DFT results

r²SCAN+rVV10 run on NMe3 adsorbed on bare cubic TaN(100), distorted, non-dissociative adsorption, θ = 0.65 nm⁻² (remark: the thin slab distorts; the surface is metastable, as it has a lower form) finished: minimum N-Ta distance between adsorbate N and surface Ta = 2.43 angstrom, largest adsorption-induced change in C-N bond length = 0.030 angstrom